Computed values

r2SCAN run on GaAs (F-43m) with Se replacing 1.56% of the As atoms (3.4×10²⁰ cm⁻³), periodic doping, neutral charge state, lattice vectors held at pristine r2SCAN values, -43m symmetry at the dopant (remark: not checked against measurements) finished: ⟨dNN⟩ around Se = 2.559 Å, Se displacement from the substitutional site = 0.00 Å, average first-nearest-neighbor (1NN) distance at the host site prior to substitution = 2.454 Å